r²SCAN gives amorphous Zr65N35 (remark: a learned potential made the glass; some cells are partly ordered) a ρKG(300 K) of 258 uOhm cm.

r2SCAN+rVV10 gives amorphous SiO2–SnO2–Ga2O3–In2O3 (38.2 mol% SiO2, 34.4 mol% SnO2, 14.6 mol% Ga2O3, 12.7 mol% In2O3) (remark: a learned potential made the glass) a phonon heat capacity Cv(500 K) in the harmonic approximation of 0.550 J g⁻¹ K⁻¹ and a phonon heat capacity Cv(600 K) in the harmonic approximation of 0.574 J g⁻¹ K⁻¹.

r2SCAN+rVV10 predicts that amorphous Te73As18Ge9 (remark: a learned potential made the glass) has a mass density of 5.441 g/cm³, a Young's modulus of 19.681 GPa, a ⟨CN⟩ of 2.440, a mean bond length of 2.698 Å and an energy of formation ΔEf of 0.098 eV/atom.

r2SCAN+rVV10 gives amorphous Ge38Se33As29 (remark: a learned potential made the glass) a phonon heat capacity Cv(500 K) in the harmonic approximation of 0.324 J g⁻¹ K⁻¹ and a phonon heat capacity Cv(600 K) in the harmonic approximation of 0.326 J g⁻¹ K⁻¹.

r²SCAN gives amorphous SiO2–Li2O–TiO2–Al2O3 (55.8 mol% SiO2, 13.9 mol% Li2O, 23 mol% TiO2, 7.3 mol% Al2O3) (remark: a learned potential made the glass) a static relative permittivity εr of 7.146.

r2SCAN with HSE06's shift predicts that amorphous Te61Ge34In5 (remark: a learned potential made the glass) has an optical constant n at 1550 nm of 4.531.

r2SCAN+rVV10 predicts that amorphous Sn63Zn26In11 oxide (remark: a learned potential made the glass) has an ion-clamped dielectric constant of 4.34 and a total static dielectric constant of 15.6.

r²SCAN predicts that amorphous Zr36Al34Hf30 oxide (remark: a learned potential made the glass) has a static relative permittivity εr of 18.248.